Computed values

Y6AsTe2Se3 [C2/m]
functional: r2SCAN+rVV10
volume: 25.6 A^3/atom

LaInAs [P4/nmm]
functional: r2SCAN+rVV10
volume: 28.2 A^3/atom

YMgInCl6 [P-31c]
functional: r2SCAN+rVV10
volume: 29.0 A^3/atom

LaCu6Al6 [Immm]
functional: r2SCAN
volume: 14.8 A^3/atom

CaCoGa4 [Pmma]
functional: r2SCAN
volume: 17.0 A^3/atom

Ca6Ag2Zn [Fmmm]
functional: r2SCAN
volume: 30.6 A^3/atom

NiB4 [Cm]
functional: r2SCAN
volume: 7.5 A^3/atom

Ca2Pd3Al9 [Cmcm]
functional: r2SCAN
volume: 17.1 A^3/atom

ordered Cs0.6Rb0.4Br [C2/m]
functional: r2SCAN+rVV10
volume: 44.2 A^3/atom

Zr6Tl2H [Fm-3m]
functional: r2SCAN
volume: 20.1 A^3/atom

AgFe2Br6Cl2 [P-1]
functional: r2SCAN+U+rVV10
volume: 31.5 A^3/atom

Y3Rh2AuIn3 [P-62m]
functional: r2SCAN
volume: 21.7 A^3/atom

FeNiSi [P63/mmc]
functional: r2SCAN
volume: 11.2 A^3/atom

Ga4Al5 [Cmmm]
functional: r2SCAN
volume: 16.9 A^3/atom

K4NaAuP2 [P6_3/mmc]
functional: r2SCAN+rVV10
volume: 30.2 A^3/atom

AuSn3P2 [I4/mmm]
functional: r2SCAN
volume: 21.9 A^3/atom